Computed values

O vacancy with added 2 H near the interface of amorphous SiO2 on amorphous InGaZnO4 (model 2), 0.5 Å into the amorphous InGaZnO4 from interface 2 by HSE06 (remark: one site in one model; the defect moves or rebonds away from this site; a lower structure may be missing; the passivant doesn't stay bonded at the defect; a nearby site is lower; a lower state of another sort isn't counted; includes a wider rearrangement of the stack; an unsure charge correction; not checked against measurements) → binding energy of 2 H atoms relative to separate interstitials 5.0 Å into amorphous SiO2 (positive if bound), Fermi level at the amorphous InGaZnO4 valence-band edge 0.66 eV